- Pd2TiSn (P4/mmm): r2SCAN total DOS at the Fermi energy calculated with SOC 0.32 per eV per atom
- TiFeAl2 (P4/mmm): r2SCAN largest local spin moment inside an integration sphere 2.59 μ_B
- EuPt4Hg (F-43m): r2SCAN formation enthalpy -0.69 eV/atom
- Sc2Ru3Zn (R-3m): r2SCAN L* value 82, CIE a* 2, color parameter b* 1, CIE 1976 a,b chroma 2
- AgCoPdO4 (Imma): r2SCAN+U E_hull 37 meV/atom, volumetric mass density 7.12 g/cm³
- LiNO3 (R-3c): r2SCAN electric field gradient Vzz at Li -0.056 ×10²¹ V/m², asymmetry parameter η of the Li EFG tensor 0.00, magnitude of CQ(Li) 0.055 MHz, highest-frequency Li NQR line 0.027 MHz, electric field gradient Vzz at N -0.42 ×10²¹ V/m², asymmetry parameter η of the N EFG tensor 0.00
- Co2TeO3 (C2/c): r2SCAN+U avg. Bader vol. (Co) 11.5 Å^3, avg. Bader vol. (Te) 23.7 Å^3, avg. Bader vol. (O) 12.5 Å^3
- KLiFeBr4 (I-4): r2SCAN+U+rVV10 atomic volume 31.9 Å³ per atom
- KSrPd4 (F-43m): r2SCAN atomic volume 20.0 Å³ per atom
- Cs4RbCuSb2 (R-3m): r2SCAN+rVV10 computed band gap 1.17 eV
- SrLaAu2Ge2 (Imm2): r2SCAN total DOS at the Fermi energy calculated with SOC 0.54 per eV per atom
- Y4Ga3Si (Pmm2): r2SCAN elastic constant C11 143 GPa, elastic constant C12 53.6 GPa, elastic constant C13 34.3 GPa, elastic constant C22 129 GPa, elastic constant C23 44.3 GPa, elastic constant C33 158 GPa